| Compound | Symmetry | Case | Theory | Electron work function [eV] |
|---|---|---|---|---|
| Fe4NiAl5 | #123 | (110) surface, t_film = 4.0 Å | DFT-PBEsol | 4.5 |
| Sc3AuAl2 | #123 | (110) surface, t_film = 4.8 Å | r2SCAN+SOC | 3.4 |